DFT-PBEsol gives a (11-20) slab of HgMnSeTe (#156) (4.4 Å thick film) (remark: not the ground state) a mean distance to the nearest neighbour of 2.522 Å, a distance between the film's outermost nuclei of 2.820 Å and a shortest distance between two atoms of 2.427 Å.

DFT-PBEsol gives the (10-10) surface of alpha-Ta2C (P-3m1) (8.0 Å film) a mean distance to the nearest neighbour of 2.135 Å, a distance between the film's outermost nuclei of 6.696 Å and a shortest distance between two atoms of 2.089 Å.

DFT-PBE gives a (101) slab of As2Ni2Sr (#139) (7.7 Å thick film) a mean distance to the nearest neighbour of 2.474 Å, a distance between the film's outermost nuclei of 6.812 Å and a shortest distance between two atoms of 2.302 Å.

DFT-PBEsol gives a (110) film of AlN (about 11 Å thick, with B for the outermost Al) a mean distance to the nearest neighbour of 1.741 Å, a height between the outermost atoms of 8.702 Å and a distance from a replaced site to the nearest atom of the rest of the film of 1.485 Å.